DFT results

| crystal | system | method | remark | shortest bond length Hf-O [Å] | longest bond length Hf-O [Å] | bond length Hf-N (to the adsorbate) [Å] |
|---|---|---|---|---|---|---|
| hydroxyl-covered monoclinic HfO2(-111) with OH densities of 2.3 nm⁻² (terminal) and 2.3 nm⁻² (bridging) | surface Hf atom (bonded to 6 O, and to N of the adsorbate; 1.9 Å below the adsorbate-free surface's top heavy atom) beside the adsorbed product of the step OH* + aniline → NHPh* + H2O, coverage 0.76 per nm² | r2SCAN+rVV10 | the product may have lower forms | 2.07 | 2.32 | 2.14 |